Calculated properties

At the r2SCAN level, AuSnSb (P3m1) (remark: doubtful) shows an E − E(P-43m) of -83.10 meV per atom.